{"formula": "ordered CoGe0.25Si0.75", "sg": "R3", "xc": "optB88-vdW", "computed electronic band gap [eV]": 0.00}